amorphous Al2O3 with 7.2 F per nm², band of the Al-F stretch of F bonded to Al (the lower in wavenumber of 2 such; 2 modes per cell), 1.1 nm² cell by rev-vdW-DF2 (remark: one small patch, and a learned potential made the glass) -> mean length of the stretching bonds 1.672 Å
thermal ALD of RuAl on Al-terminated RuAl(100) from Ru(tmm)(CO)3, then Al(CH3)3, then H2, doses: 10 Pa for 2 s then 100 Pa for 10 s then 100 Pa for 10 s, with 5 s purges, tmm: trimethylenemethane by a mean-field microkinetic model on optB88-vdW//rev-vdW-DF2 (worse than guessing on published processes) (remark: this model missed its lab check; growth from the precursor alone may be false; the model has no sink for the precursor's carbon, so any that stays limits growth; no growth of RuAl, with solid C favoured; that may be false, as this functional puts deposition too far uphill) -> net Al growth per cycle (100 °C) 0.00 atoms/nm², net Ru growth per cycle (100 °C) 0.00 atoms/nm², net Al growth per cycle (200 °C) 0.00 atoms/nm², net Ru growth per cycle (200 °C) 0.00 atoms/nm²
unmodified cobalt (0001), ordered monolayer of the phosphonic acid C4H11O3P (R-PO(OH)2 → RPO3* + H2, R = butyl), 3.81 molecules per nm², 1 per cell by optB88-vdW on rev-vdW-DF2 geometries (remark: not checked against measurements) -> reaction energy per molecule (from the uncoated surface and the gas, negative if favourable) -1.42 eV
OH⁻-induced rupture of the Si–C bond of Si(OH)3-CH2SiH3 (a molecular model of SiC or SiCO) in aqueous media, 3 further explicit waters, etchant at 1 mol/L, associative path by ωB97M-V/C-PCM//B3LYP-D4 (remark: this method missed its lab check) -> Gibbs energy of the reactant complex relative to the separated reactants (25 °C) -8.7 kJ/mol, Gibbs energy of the first transition state relative to the separated reactants (Si-O forms, 25 °C) 41.3 kJ/mol, Gibbs energy of the intermediate relative to the separated reactants (adduct, 25 °C) 26.0 kJ/mol, Gibbs energy of the second transition state relative to the separated reactants (Si-C breaks and H transfer, 25 °C) 80.0 kJ/mol, Gibbs energy of the product complex relative to the separated reactants (25 °C) -90.6 kJ/mol